GGA-PBEsol predicts that Hf2Ni3CuAl2 [P3m1] (remark: without LO-TO splitting) has a top zone-centre optical mode of 358 cm^-1.
PET-OMat-S (machine-learned potential) gives Sc2SbSe [Pnma] (remark: without LO-TO splitting) a top zone-centre optical mode of 275 cm^-1.
PET-OMat-S (machine-learned potential) gives Rb2HgGeSe4 [I-42m] (remark: without LO-TO splitting) a top zone-centre optical mode of 254 cm^-1.
PET-OMat-S (machine-learned potential) predicts that Hf4NiGe4 [C2/m] (remark: without LO-TO splitting) has a top zone-centre optical mode of 281 cm^-1.
PET-OMat-S (machine-learned potential) gives aluminum vanadate [Cmcm] (remark: without LO-TO splitting) a top zone-centre optical mode of 946 cm^-1.
GGA-PBEsol predicts that ordered Mg0.2Hg0.6Zn0.2Te [R3m] (remark: without LO-TO splitting) has a top zone-centre optical mode of 263 cm^-1.
SevenNet-l3i5 (machine-learned potential) gives Ni3Te2Se4 [C2/m] (remark: without LO-TO splitting) a top zone-centre optical mode of 227 cm^-1.
SevenNet-l3i5 (machine-learned potential) gives Ta2Fe3Ga [P63/mmc] (remark: without LO-TO splitting) a top zone-centre optical mode of 328 cm^-1.
PET-MAD-S 1.6 (machine-learned potential) gives CaYPt4Sn2 [P-6m2] (remark: without LO-TO splitting) a top zone-centre optical mode of 222 cm^-1.
GGA-PBEsol predicts that V3Ru4Zn [R-3m] (remark: without LO-TO splitting) has a top zone-centre optical mode of 264 cm^-1.
PET-OMAD-S (machine-learned potential) gives Sc2Pd4ZnIn [R-3m] (remark: without LO-TO splitting) a top zone-centre optical mode of 225 cm^-1.
GGA-PBEsol predicts that CaMgS2 [Cmcm] (remark: without LO-TO splitting) has a top zone-centre optical mode of 373 cm^-1.
PET-OMAD-S (machine-learned potential) gives HfW2RuO8 [Cmm2] (remark: without LO-TO splitting) a top zone-centre optical mode of 788 cm^-1.
GGA-PBEsol predicts that Sc3AsS2 [P-3m1] (remark: without LO-TO splitting) has a top zone-centre optical mode of 319 cm^-1.
EAM (force field) gives Ta2WCu [P4/mmm] (remark: doubtful: it relaxed to a cell whose proportions differ from the given one's by over 8%; without LO-TO splitting) a top zone-centre optical mode of 203 cm^-1.
PET-OMat-S (machine-learned potential) gives HfTiNbSn [P4mm] (remark: without LO-TO splitting) a top zone-centre optical mode of 243 cm^-1.